DFT results

Compound, Space group, Functional, Result
monoclinic K3NaSe6U2, "C2/m, no. 12", r2SCAN+rVV10, spontaneous magnetization 0.13 T; DOS spin polarization at EF 100 %
orthorhombic AgAlY2, "Pmma, no. 51", DFT (r2SCAN), 44 component of the elastic stiffness tensor in Voigt notation 32.2 GPa; 55 component of the elastic stiffness tensor in Voigt notation 16.0 GPa; 66 component of the elastic stiffness tensor in Voigt notation 53.7 GPa
tetragonal Ir4Mg3Zr, "P4/mmm, no. 123", DFT (r2SCAN), σ_abs/V for a small spherical nanoparticle in water at λ = 400–700 nm 16 μm²/μm³; σ_abs/V for a small spherical nanoparticle in water at λ = 700–1350 nm 7.0 μm²/μm³
hexagonal Bi2PZr6, "P-62m, no. 189", DFT (r2SCAN), Re εr at 633 nm wavelength -1.5; dielectric loss factor ε″ at 633 nm wavelength 25